DFT results

Calculations on the (100) surface of LaInO (space group P4/nmm) (4.0 Å film) with GAM (remark: doubtful) yield an electronic DOS in a window of about ±0.2 eV centered on the Fermi energy of 0.614 states/eV per atom.